{"compound": "ZrReS4", "system": "neutral Re-on-Zr antisite in a sheet, 36-atom cell, from the pure elements", "method": "r2SCAN+SOC", "remark": "doubtful: it includes the strain energy of another functional's geometry", "ΔEf [eV]": 2.28}
{"compound": "Ga6Al2NP7", "space_group": "#6", "system": "neutral H interstitial, 32-atom cell, from the pure elements", "method": "SevenNet-l3i5 (machine-learned potential)", "ΔEf [eV]": -0.56}
{"compound": "IrAu2Zn5", "space_group": "#12", "system": "neutral Au vacancy, 32-atom cell, from the pure elements", "method": "SOGGA", "remark": "doubtful: it includes the strain energy of another functional's geometry", "ΔEf [eV]": 0.91}
{"compound": "Rb4TlF5", "space_group": "I4", "system": "neutral F vacancy (6-fold site), 40-atom cell, from the pure elements", "method": "SevenNet-0+D3(BJ) (machine-learned potential)", "ΔEf [eV]": 4.05}